Relaxed structures from a DFT study of the aqueous cleavage of the Si-Si bond of SiHF-Si on an edge of a ten-atom cage cut from silicon and capped with H, as on a (100) face (a cluster model of silicon) by NH2O⁻; 3 further explicit waters

They can include metastable forms and fragments. Learned potentials proposed many of the starting structures.

The reactants' complex (1 F, 23 H, 1 N, 4 O and 10 Si atoms, charge -1, singlet), relaxed in B3LYP-D4 in a continuum of water:
39
pbc="F F F"
F 3.302 1.423 0.938
Si 1.687 1.214 0.606
Si 1.624 0.497 -1.623
Si 3.171 -1.267 -1.775
Si 2.537 -3 -0.319
Si 0.384 -3.75 -0.885
Si -1.154 -1.981 -0.703
Si -0.46 -0.36 -2.241
Si -1.118 -1.322 1.542
Si 0.978 -0.45 2.094
Si 2.532 -2.203 1.891
O -1.298 1.452 0.144
N -2.7 1.402 -0.113
O -3.712 3.875 0.341
O -1.32 2.564 2.49
O -0.645 3.513 -1.295
H 1.119 2.556 0.851
H 2.046 1.604 -2.53
H 4.539 -0.796 -1.421
H 3.219 -1.786 -3.171
H 3.508 -4.128 -0.438
H -0.002 -4.867 0.022
H 0.398 -4.284 -2.276
H -2.509 -2.491 -1.068
H -1.478 0.677 -2.539
H -0.241 -1.091 -3.528
H -2.257 -0.464 1.946
H -1.264 -2.583 2.335
H 0.998 0.07 3.492
H 2.175 -3.313 2.818
H 3.9 -1.735 2.254
H -3.098 0.665 0.482
H -2.828 1.062 -1.074
H -3.358 2.939 0.164
H -2.927 4.395 0.567
H -1.285 2.128 1.567
H -2.134 3.087 2.479
H -0.879 2.703 -0.72
H -1.453 4.046 -1.302

The products' complex (1 F, 23 H, 1 N, 4 O and 10 Si atoms, charge -1, singlet), relaxed in B3LYP-D4 in a continuum of water:
39
pbc="F F F"
F 0.727 0.837 -0.211
Si 0.397 0.274 1.445
Si -0.679 -1.536 0.394
Si 0.839 -2.646 -1.006
Si 1.608 -1.338 -2.797
Si -0.225 -0.636 -4.074
Si -1.644 0.654 -2.728
Si -2.401 -0.651 -0.929
Si -0.54 2.64 -2.13
Si 1.807 2.599 -2.249
Si 2.895 0.519 -2.149
O 0.013 -0.409 3.062
N 0.546 0.273 4.201
O -0.452 1.695 1.795
O -2.496 -1.17 3.759
O -0.903 -1.021 6.193
H 1.858 0.326 1.749
H -1.286 -2.565 1.292
H 2.016 -3.113 -0.215
H 0.213 -3.871 -1.588
H 2.472 -2.209 -3.651
H -0.957 -1.817 -4.612
H 0.241 0.169 -5.24
H -2.84 1.036 -3.54
H -3.318 0.174 -0.088
H -3.236 -1.743 -1.511
H -0.97 3.099 -0.78
H -1.02 3.694 -3.076
H 2.213 3.271 -3.521
H 4.051 0.579 -3.096
H 3.484 0.308 -0.8
H -2.66 -2.024 3.334
H -0.29 -0.528 5.58
H -0.443 2.34 1.073
H 1.569 0.221 4.127
H -1.592 -0.904 3.443
H 0.305 1.266 4.1
H -1.638 -1.248 5.593
H 2.336 3.454 -1.147

An intermediate (1 F, 23 H, 1 N, 4 O and 10 Si atoms, charge -1, singlet), relaxed in B3LYP-D4 in a continuum of water:
39
pbc="F F F"
F 0.397 3.283 -0.81
Si -0.562 1.937 -0.155
Si 1.012 1.539 1.57
Si 0.988 -0.74 2.138
Si 1.442 -2.046 0.241
Si 3.59 -1.483 -0.522
Si 3.645 0.785 -1.129
Si 3.16 2.053 0.786
Si 2.067 1.13 -2.833
Si -0.086 0.614 -2.06
Si -0.07 -1.667 -1.515
O -1.685 0.556 0.407
N -2.424 0.786 1.6
O -4.482 -2.436 -0.052
O -3.626 -0.104 -1.34
O -3.327 -1.678 2.376
H -1.697 2.891 0.058
H 0.778 2.339 2.814
H -0.319 -1.142 2.731
H 2.031 -1.045 3.161
H 1.43 -3.493 0.616
H 4.597 -1.746 0.545
H 3.953 -2.332 -1.693
H 5.013 1.124 -1.626
H 4.193 1.742 1.818
H 3.283 3.507 0.48
H 2.151 2.535 -3.323
H 2.443 0.253 -3.982
H -1.044 0.84 -3.185
H 0.394 -2.483 -2.677
H -1.418 -2.177 -1.146
H -1.766 1.091 2.329
H -3.04 1.592 1.434
H -4.237 -1.638 -0.572
H -4.27 0.617 -1.284
H -4.083 -2.256 0.83
H -2.896 0.153 -0.714
H -3.032 -0.752 2.11
H -2.502 -2.146 2.574

An intermediate (1 F, 23 H, 1 N, 4 O and 10 Si atoms, charge -1, singlet), relaxed in B3LYP-D4 in a continuum of water:
39
pbc="F F F"
F -2.376 -0.413 -2.02
Si -1.678 -0.719 -0.455
Si -0.793 1.537 -0.236
Si 0.962 1.777 1.307
Si 2.842 0.551 0.625
Si 3.651 1.617 -1.304
Si 2.009 1.551 -2.978
Si 0.045 2.558 -2.184
Si 1.498 -0.693 -3.416
Si 0.485 -1.611 -1.502
Si 2.253 -1.645 0.048
O -0.933 -1.022 1.246
N -1.141 -2.291 1.78
O -3.218 -0.25 0.344
O -2.56 -1.542 4.038
O -3.296 0.75 2.782
H -2.09 -2.198 -0.481
H -1.805 2.551 0.239
H 0.553 1.351 2.678
H 1.398 3.202 1.449
H 3.909 0.583 1.674
H 4.024 3.029 -0.994
H 4.893 0.947 -1.792
H 2.513 2.266 -4.191
H 0.319 4.01 -1.948
H -0.964 2.519 -3.288
H 0.561 -0.72 -4.584
H 2.736 -1.387 -3.894
H 0.354 -3.072 -1.881
H 3.504 -2.343 -0.391
H 1.849 -2.356 1.304
H -0.239 -2.758 1.954
H -2.869 -0.683 3.641
H -3.829 0.163 -0.282
H -1.681 -2.861 1.097
H -3.369 -2.033 4.246
H -1.682 -2.199 2.679
H -3.246 0.422 1.832
H -2.591 1.41 2.86

An intermediate (1 F, 23 H, 1 N, 4 O and 10 Si atoms, charge -1, singlet), relaxed in B3LYP-D4 in a continuum of water:
39
pbc="F F F"
F 3.231 2.258 -2.568
Si 2.253 0.858 -2.249
Si 1.538 1.638 -0.141
Si -0.628 2.532 -0.38
Si -2.005 2.482 1.526
Si -0.678 2.171 3.432
Si 0.332 0.059 3.316
Si 1.875 0.033 1.543
Si -1.239 -1.593 2.76
Si -1.98 -1.156 0.565
Si -3.397 0.623 1.187
O 1.315 -0.775 -2.058
N -0.062 -0.831 -2.281
O 1.243 1.169 -3.568
O -0.214 -3.565 -3.045
O 2.019 -3.317 -1.403
H 3.427 -0.045 -2.362
H 2.344 2.818 0.305
H -0.428 3.944 -0.832
H -1.341 1.851 -1.498
H -2.737 3.782 1.639
H -1.528 2.26 4.657
H 0.351 3.246 3.549
H 1.056 -0.211 4.597
H 3.252 0.273 2.074
H 1.896 -1.337 0.959
H -2.258 -1.671 3.859
H -0.485 -2.886 2.862
H -3.033 -2.254 0.477
H -4.325 1.028 0.08
H -4.29 0.467 2.384
H -0.344 -0.061 -2.909
H 0.064 -3.81 -3.941
H 1.875 -2.349 -1.546
H 1.35 2.053 -3.948
H -0.275 -1.752 -2.729
H -0.612 -0.796 -1.369
H 0.589 -3.683 -2.486
H 1.847 -3.455 -0.459

An intermediate (1 F, 23 H, 1 N, 4 O and 10 Si atoms, charge -1, singlet), relaxed in B3LYP-D4 in a continuum of water:
39
pbc="F F F"
F -3.662 1.259 -0.677
Si -2.223 0.304 -0.948
Si -0.883 2.06 -0.109
Si 0.745 1.456 1.474
Si 2.524 0.228 0.566
Si 3.485 1.455 -1.188
Si 1.863 1.856 -2.836
Si 0.21 3.196 -1.854
Si 0.852 -0.155 -3.497
Si -0.211 -1.152 -1.647
Si 1.653 -1.75 -0.341
O -1.206 -1.431 4.134
N -0.427 -2.212 3.228
O -2.835 -0.867 0.103
O -1.712 -3.144 0.974
O -3.098 -0.118 2.699
H -2.541 0.233 -2.409
H -1.712 3.108 0.573
H 0.123 0.675 2.581
H 1.279 2.706 2.092
H 3.554 -0.024 1.619
H 4.035 2.75 -0.691
H 4.628 0.689 -1.764
H 2.489 2.578 -3.985
H 0.83 4.448 -1.328
H -0.785 3.613 -2.885
H -0.133 0.186 -4.569
H 1.885 -1.011 -4.156
H -0.679 -2.469 -2.221
H 2.743 -2.437 -1.102
H 1.306 -2.669 0.783
H -0.126 -3.024 3.773
H -1.054 -3.637 0.463
H -2.318 -1.693 0.278
H 0.425 -1.674 3.033
H -1.898 -0.99 3.576
H -1.22 -2.808 1.784
H -2.864 0.822 2.735
H -3.044 -0.355 1.737

A reactant or product on its own (1 F, 18 H, 1 N, 1 O and 10 Si atoms, singlet), relaxed in B3LYP-D4 in a continuum of water:
31
pbc="F F F"
N 1.763 0.077 3
O 2.866 0.996 2.832
Si 2.976 1.67 1.317
F 3.633 0.558 0.317
Si 0.912 2.285 0.396
Si 0.938 1.572 -1.84
Si 0.816 -0.775 -2.032
Si -1.2 -1.287 -3.121
Si -2.989 -0.503 -1.817
Si -2.96 -1.536 0.293
Si -0.938 -1.01 1.369
Si 0.779 -1.887 0.035
Si -0.855 1.327 1.599
H 1.387 0.311 3.923
H 2.204 -0.843 3.1
H 4.008 2.716 1.484
H 0.842 3.774 0.455
H -0.218 2.177 -2.559
H 2.183 2.063 -2.493
H 1.971 -1.256 -2.845
H -1.331 -2.761 -3.296
H -1.229 -0.66 -4.472
H -4.287 -0.734 -2.511
H -2.826 0.966 -1.632
H -3.101 -3.008 0.108
H -4.121 -1.066 1.101
H -0.906 -1.643 2.718
H 2.1 -1.828 0.709
H 0.474 -3.322 -0.234
H -2.121 1.912 1.065
H -0.769 1.717 3.03
